DFT results

Sc3AsSe3Te3 (R3m) by rVV10 => hole conductivity effective mass (directional harmonic mean) 0.339 m_0
Hg₃S₂Te₄Zn₃ (P3m1) by Stillinger-Weber (force field) (remark: without LO-TO splitting) => highest Γ-point phonon frequency 392 cm^-1
CuCd2As2O8 (P-1) by mTASK => net magnetization 0.08 Bohr magnetons per atom
CsKWO2F4 (Cm) by PET-MAD-S 1.6 (machine-learned potential) => bulk modulus 18 GPa
C₆CdCs₂FeN₆ (Fm-3m), at 8 gigapascals by DFT-HSE06 => calculated bandgap 6.06 eV
Al₂LaSi₂ (I4/mmm), constrained to the LaGa₂Al₂ lattice by DFT-r2SCAN => D(E) averaged from about 0.2 eV below to about 0.2 eV above EF 0.502 states/eV per atom, intraband plasma frequency ωp (isotropic average) 5.205 eV, unscreened plasma energy in the basal plane 4.810 eV, c-axis Drude plasma frequency 5.916 eV, ⟨ρλ⟩ (orientational average) 12.57 10⁻¹⁶ Ω m², in-plane ρ0 × λ (⊥ c) 14.63 10⁻¹⁶ Ω m²
O₄Sc₂Zn (R3m), at 4 gigapascals by PET-OMat-S (machine-learned potential) => average volume per atom 12.3 A^3/atom
TiSiC2 (R3m) by PET-OMat-S (machine-learned potential) => bulk modulus 172 GPa